Task: estimate the r2SCAN result for interstitial N in C [Fd-3m] (charge +1) (remark: such values missed their lab check).
Answer: mean C 1s BE shift vs. defect-free bulk in the initial-state approximation (2 atoms 2.6 Å from the defect centre, lower-valued of 2 groups at this distance) 1.08 eV, carbon 1s initial-state chemical shift in binding energy, referenced to the perfect lattice and averaged over the 2 atoms in the higher-valued of 2 distinct sets lying 2.6 Å from the centre of the defect 1.25 eV and mean initial-state C 1s binding energy shift of 2 atoms at 3.1 Å from the defect centre, relative to the pristine crystal 1.14 eV

Task: estimate the PBEsol result for the amorphous phase of Cu₆₅N₃₅ (amorphized by a melt-quench cycle) (remark: some light atoms bonded to each other; partly a metal with trapped N2 molecules; its elements have begun to separate, so it may depend on the cell's size; not fully relaxed; a learned potential made the glass).
Answer: typical nearest N–N distance 1.69 Å, typical separation between each N atom and its closest Cu atom 1.90 Å and typical nearest Cu–Cu distance 2.43 Å

Q: What does RPBE + Boltzmann transport give for Nb₂B₃ [Cmcm, No. 63] (remark: the same calculation in r2SCAN missed its lab check)?
A: The phonon-limited electrical resistivity along a at 373 K is 17.0 μΩ-cm, the phonon-limited electrical resistivity along b at 373 K is 23.0 μΩ-cm, the phonon-limited electrical resistivity along c at 373 K is 12.5 μΩ-cm and the direction-averaged phonon-limited resistivity at 373 K is 16.4 μΩ-cm.

Q: What does transition-state theory on rev-vdW-DF2//r²SCAN+rVV10 give for HfCl4 adsorbed on a full inhibitor layer of butylphosphonic acid (bound by BuPO3H2 + OH* → PC4H10O3* + H2O; 3.4 per nm²) on amorphous MoO₃, OH coverage 4.1 nm⁻² (native MoOx model) (1.46 nm² of surface per supercell) (remark: not checked against measurements; a structure isn't fully relaxed; one patch of a glass that a learned potential made; with estimated vibrations)?
A: The Arrhenius activation energy Ea,des for desorption of the intact molecule, T = 250 °C is 0.99 eV, the base-10 logarithm of the rate constant for desorption of the intact molecule in s⁻¹ at 150 °C is 6.0, the base-10 logarithm of the rate constant for desorption of the intact molecule in s⁻¹ at 250 °C is 8.3 and the base-10 logarithm of the rate constant for desorption of the intact molecule in s⁻¹ at 350 °C is 9.8.

Q: What does r²SCAN+rVV10 give for the reaction C2H4(g) → C2H4* (addition to dangling bonds; one C atom bonds to each site) at an atom of a step's edge and the lower terrace's nearest (bare C and bare Si) on 4H-SiC(0001) with single-bilayer steps and hydrogen passivation everywhere but the reaction site (slab model with a 2.62 nm² lateral cell)?
A: The zero-point vibrational energy (ZPVE) correction to the barrier height, measured from the adsorbed state is 0.02 eV, the zero-point vibrational contribution to the energy of the activated complex, relative to the separated reactants is 0.03 eV, the zero-point energy correction to the adsorption energy before reaction is 0.01 eV and the difference in zero-point energy between the product and the separated reactants (product minus reactants) is 0.18 eV.

Task: estimate the r2SCAN result for vacancy-compensated Gd-doped Pca2₁ HfO₂, Gd on 6.25% of cation sites and vacancies on 1.56% of O sites ((111) thin film under +2% biaxial strain, one quasirandom Hf₃₀Gd₂O₆₃ supercell) (remark: not checked against measurements).
Answer: mean static k value at fixed strain 25.5, out-of-plane static dielectric constant at fixed strain 23.6, orientationally averaged ε∞ 4.64, εa at fixed strain (static, long axis) 20.7, ε22^S (static) 27.0 and polar-axis (c) static dielectric constant, strain-clamped 29.0

Task: estimate the HSE06 on r²SCAN geometries result for an O atom (bonded to 2 In and 1 Ga; 2.86 Å from the defect) at an O vacancy (charge +2; the missing O was bonded to 3 In and 1 Ga; nearest metals In at 2.2 Å, In at 2.3 Å, In at 2.4 Å, Ga at 2.4 Å and In at 3.1 Å) in In-Ga-Zn oxide (amorphous, 4:1:1 metal atomic ratio) (remark: such values missed their lab check; a learned potential made the glass).
Answer: ¹⁷O C_Q 4.71 MHz

Q: What does optB88-vdW//r²SCAN+rVV10 give for the reaction HfCp(NMe2)3 → C11H22HfN3* + H* (by C-H scission; HfCp(NMe2)3 = (cyclopentadienyl)tris(dimethylamido)hafnium) at a full inhibitor layer of benzotriazole (bound by benzotriazole → C6H4N3* + ½ H2; 4.7 per nm²), less one molecule per cell, on clean Cu(111) surface (1.48 nm² of surface per supercell) (remark: not checked against measurements; the inhibitors move aside, over an unknown barrier)?
A: The ΔETS (vs. separated reactants) is 1.32 eV, the energy barrier with respect to the adsorbed state is 2.37 eV and the ΔETS, inhibited minus uninhibited surface, each at its best site is 1.85 eV.

Q: What does optB88-vdW//rev-vdW-DF2 give for the reaction SiH2OCH3* → SiHOCH3* + H* on Si-terminated ZrSi2(021) (axes c < a < b) (remark: the same calculation in rev-vdW-DF2 missed its lab check)?
A: The Ea from the adsorbed reactant is 0.62 eV.

Task: estimate the HSE06 on r²SCAN geometries result for an O atom (bonded to 1 In, 1 Ga and 2 Zn; 3.40 Å from the defect) at interstitial H (charge -1; as a hydroxyl; nearest metals Zn at 2.5 Å, In at 2.7 Å, Zn at 2.7 Å, Ga at 3.0 Å and Zn at 3.2 Å) in amorphous InGaZnO4 of low density (5.24 g/cm³) (remark: such values missed their lab check; a learned potential made the glass; metals trap two of the electrons, and in HSE06 such forms are almost never as stable as charge +1; includes a lasting rearrangement of the glass).
Answer: ¹⁷O C_Q 2.25 MHz

Q: What does rev-vdW-DF2 on r²SCAN+rVV10 geometries give for one In atom on free-standing graphene with a divacancy whose 4 rim atoms are replaced by N and O in turn (remark: not checked against measurements)?
A: The penetration barrier through the sheet from the landing site is 2.30 eV.

Q: What does r²SCAN+rVV10 give for a single Cu atom on free-standing graphene with an O-doped divacancy (4 rim C atoms replaced by O) (relaxed adsorption geometry)?
A: The Bader charge of Cu is 0.16 e, the local magnetic moment on the Cu atom from Hirshfeld partitioning is 0.38 μB, the net spin moment is 1 μB and the shortest Cu–C distance d_min is 1.96 Å.

Q: What does transition-state theory on optB88-vdW//r²SCAN+rVV10 give for the reaction O-H* + Ru(cymene)(chd) → O-Ru(cymene)(chd·H)* (Ru(cymene)(chd) = (1,3-cyclohexadiene)(p-cymene)ruthenium) at a full inhibitor layer of bis(dimethylamino)dimethylsilane (bound by SiMe2(NMe2)2 + H* → SiC4H12N* + C2H7N; 0.7 per nm²) on methylated amorphous SiO2 (a model of SiOCH), with 2.8 Si-CH3 and 1.4 OH per nm² (1.45 nm² cell, gas at 10 Pa) (remark: not checked against measurements; from a constrained structure, not a true saddle; one patch of a glass that a learned potential made; the slab may have a lower form; with estimated vibrations)?
A: The Arrhenius activation energy of the surface reaction starting from the adsorbed state at 250 °C is 1.78 eV, the log10 of the forward rate constant from the adsorbed state (s⁻¹) at 250 °C is -5.3, the log10 of the backward rate constant (s⁻¹) at 250 °C is -1.1 and the log10 of the one-way (forward) rate per site in s⁻¹ at 250 °C, with no reverse reaction is -10.3.

Task: estimate the LDA result for wurtzite AlN with Y on 33.3% of the cation sites ((0001) film at -1% biaxial strain, one quasi-random Al32Y16N48 cell) (remark: not checked against measurements).
Answer: static k value perpendicular to the c-axis at fixed strain 10.67 and static dielectric constant parallel to c at constant strain, ε∥^S 13.57

Task: estimate the r²SCAN+rVV10 result for wurtzite-type AlN with calcium substituted on 12.5% and germanium on 12.5% of the cation sites (zero stress, single Al₃₆Ca₆Ge₆N₄₈ SQS, monodomain state) (remark: not checked against measurements).
Answer: e33 1.34 C m⁻², e31 -0.53 C m⁻², e15 -0.36 C m⁻² and piezoelectric stress constant e31,f of a clamped thin film -0.98 C m⁻²

Q: What does r2SCAN give for an O vacancy near the interface of amorphous Al2O3 on amorphous InGaZnO4 (1.6 Å into the amorphous InGaZnO4 from interface 2, at a site bonded to 2 In + 2 Zn) (remark: one site in one model; shallow levels aren't counted; includes a wider rearrangement of the stack; a lower structure may be missing)?
A: The stable charge q between the valence and conduction band edges of a-InGaZnO₄ is 2 e.